At the r2SCAN level, YScCu2(110) (P4/mmm) (4.7 Å thick film) shows a mean distance to the nearest neighbour of 2.600 Å, a distance between the film's outermost nuclei of 2.628 Å and a shortest distance between two atoms of 2.536 Å. At the r2SCAN level, BaGaSbF(100) (P4/nmm) (4.8 Å thick film) shows a surface energy of 0.50 J/m2.